crystal; theory; remark; activation energy relative to the separately adsorbed reactants [eV]
*N₂H₄ + *Br → *NH₂NH + *HBr on Mo(321); r²SCAN+rVV10//rev-vdW-DF2; "the same calculation in rev-vdW-DF2 missed its lab check; a lower path, on which other bonds change too, may exist"; 2.21
*RuF₅ + *Al → *RuF₄ + *AlF on Ru(0001); r²SCAN+rVV10//rev-vdW-DF2; "the same calculation in rev-vdW-DF2 missed its lab check; further bonds break past the saddle"; 0.19
step from cyclo[CH₂CH₂CHCHCH₂CHCHCH]* and O* (initial state) to cyclo[CH₂CHCHCHCH₂CHCHCH]* and OH* (final state) on the Rh(111) facet; r²SCAN+rVV10//rev-vdW-DF2; "the same calculation in rev-vdW-DF2 missed its lab check; a lower path, on which other bonds change too, may exist; the slab's lower magnetic state isn't used"; 1.26